## acac dissociation from adsorbed Al(acac)(CH3)2 to Al(CH3)2* + acac* on Mo(111), acac: acetylacetonate
RPBE//rev-vdW-DF2 results
E_TS relative to the gas-phase reactant: -0.74 eV

## 4H-SiC(0001), with one OH on each top Si atom, ordered monolayer of the aminosilane C11H19NSi (O-H* + R-SiMe2(NMe2) → O-SiMe2R* + HNMe2, R = benzyl)
optB88-vdW on rev-vdW-DF2 geometries results
remark: not checked against measurements; on the hexagonally stacked one of this polytype's two terraces; a small difference, which magnifies errors
ΔE per added molecule (2.04 → 2.44 molecules/nm², ΔE < 0 favorable): 0.3 eV
ΔE per added molecule (2.44 → 3.05 molecules/nm², ΔE < 0 favorable): -1.4 eV

## SiH2Cl2* → SiH2Cl* + Cl* on Ni/Si-terminated NiSi(111) with 1.3 iPr-amd per nm², 1.54 nm² cell, iPr-amd: N,N'-diisopropylacetamidinate
r2SCAN+rVV10//rev-vdW-DF2 results
remark: the same calculation in rev-vdW-DF2 missed its lab check on clean surfaces' barriers
E_a from the adsorbed reactant: 0.53 eV
reverse activation energy relative to the separately adsorbed products: 1.91 eV
E_TS relative to the gas-phase reactant: -0.02 eV

## hydroxylated (001) surface of anatase TiO2 with 4.7 terminal OH groups per nm², N atom (bonded to 2 C and Hf; one of 2 alike) of intact adsorbed HfCp(NMe2)3, coverage 0.78 per nm²
PBEsol ΔSCF on r2SCAN+rVV10 geometries results
remark: its lab check passed, but had no case like this; the real surface's full reconstruction is left out; at best metastable, as a reacted form is lower
E_B(N 1s) (adsorbate-free surface E_vac = 0, calibrated to one experimental line): 403.10 eV

## β-Si3N4(0001) slab with 6.0 F atoms and 6.0 NH groups per nm², one impact of a neutral 25 eV Ar atom, incident along the normal, on a line that passes 0.15 Å from H 0.7 Å above the top and 0.52 Å from N 0.2 Å below the top, slab at 0 K, depths below the host's highest atom, negative above it
r2SCAN molecular dynamics results
remark: one trajectory, not a mean
shortest projectile–atom distance in the 40.6 fs snapshot: 2.10 Å
shortest projectile–atom distance in the 74 fs snapshot: 2.02 Å
shortest projectile–atom distance in the 102.5 fs snapshot: 2.53 Å
shortest projectile–atom distance in the 123.4 fs snapshot: 2.49 Å
shortest projectile–atom distance in the 161 fs snapshot: 2.87 Å
shortest projectile–atom distance in the 178.7 fs snapshot: 3.02 Å

## elementary step COH* → CO* + H* on the Al/Cu-terminated η2-CuAl(001) surface, with cell axes ordered b < c < a
RPBE//rev-vdW-DF2 results
remark: not checked against measurements
reaction energy for separately adsorbed reactants and products: -1.13 eV

## a-In–Ga–Zn–O with cation ratio In:Ga:Zn = 4:1:1, O atom (bonded to 2 In and 1 Zn at 1.88 to 2.10 Å), defect-free, quenched sample 5
HSE06 on r2SCAN geometries results
remark: such values missed their lab check; a learned potential made the glass
C_Q(¹⁷O): 6.39 MHz

## slab model of the orthorhombic Pca21 Hf0.5Zr0.5O2 (111) surface (free-standing, 6 cation layers), polar axis c, Hf and Zr in alternate planes, with 1 × (OH⁻ added on the positive face and H⁺ added on the negative face), doped with 1 Sr for Hf and 1 O vacancy per 45 Å² cell, dopants in the outermost cation layer at the polarization's negative face
r2SCAN on r2SCAN+rVV10 geometries results
remark: the same calculation in r2SCAN+rVV10 missed its lab check; includes a lasting rearrangement of the host; the doped film is only metastable with the dopants in the middle; includes a rearrangement of a face with the dopants in the middle
segregation energy relative to the film centre, negative if favourable: -2.394 eV per Sr

## Si2Cl6 adsorbed on amorphous HfO2 with 6.7 F per nm², coverage 0.84 per nm², intact
ωB97M-V//r2SCAN+rVV10 results
remark: not checked against measurements; one small patch, and a learned potential made the glass; the surface is metastable, as it has a lower form; at best metastable, as a reacted form is lower in r2SCAN+rVV10
adsorption energy, defined as E(adsorbate/surface) − E(surface) − E(free adsorbate): -1.15 eV

## the reaction Ru(C2H5)Cp(CO)2* → Ru(C2H5)(CO)2* + (Cp)* on Ru(0001) precovered with 1.9 (Cp) per nm², 1.59 nm² cell
RPBE//rev-vdW-DF2 results
remark: DFT didn't follow the whole path
E_TS relative to the gas-phase reactant: 1.44 eV

## non-crystalline SiO2 with free OH at an areal density of 1.4 nm⁻², etch step (*O)SiF3 + HF(g) + HF(g) → *OH + HF(g) + SiF4(g) (HF breaking the last Si-O back bond, with a second HF as the proton's relay; once the site has reacted with 2 HF), at the Si that starts bonded to F at 1.56, F at 1.57, F at 1.58 and O at 1.59 Å, whose 1.59 Å bond breaks, 1.45 nm² cell
rev-vdW-DF2//r2SCAN+rVV10 results
remark: r2SCAN+rVV10 missed its lab check on barriers; a lower path may exist; one patch of a glass that a learned potential made; one site of one small amorphous model; the barrier may be largely the molecule's release from another site; the surface is metastable, as it has a lower form
ΔE‡ relative to the adsorbed reactants: 1.32 eV
E_TS (relative to separated reactants): 0.12 eV
reverse activation energy relative to the adsorbed products: 1.05 eV

## bare Ge(100) in the p(2×2) buckled-dimer reconstruction, Cl atom (in AlCl2; bonded to Al; one of 2 alike) of the adsorbed product of the step AlCl3 → AlCl2* + Cl*, coverage 0.78 per nm²
HSE06 ΔSCF on r2SCAN+rVV10 geometries results
remark: its lab check passed, but had no case like this; the product may have lower forms
E_B(Cl 2p3/2) (adsorbate-free surface E_vac = 0, calibrated to one experimental line): 203.08 eV